Computed values

gas-phase reaction GeMe2(OH)2 → GeMe2(OH) + OH by a collision-limit estimate on ωB97M-V//PBE0-D3(BJ) (remark: not checked against measurements) => log₁₀ of the upper-bound high-pressure-limit rate coefficient in s⁻¹ at 200 °C -30.8, log₁₀ of the upper-bound high-pressure-limit rate coefficient in s⁻¹ at 300 °C -22.2, log₁₀ of the upper-bound high-pressure-limit rate coefficient in s⁻¹ at 400 °C -16.2
gas-phase reaction SiH3(OtBu) → SiH2(OtBu) + H by a collision-limit estimate on r²SCAN-D4//PBE0-D3(BJ) (remark: not checked against measurements) => log₁₀ of the upper-bound high-pressure-limit rate coefficient in s⁻¹ at 200 °C -23.5, log₁₀ of the upper-bound high-pressure-limit rate coefficient in s⁻¹ at 300 °C -16.5, log₁₀ of the upper-bound high-pressure-limit rate coefficient in s⁻¹ at 400 °C -11.5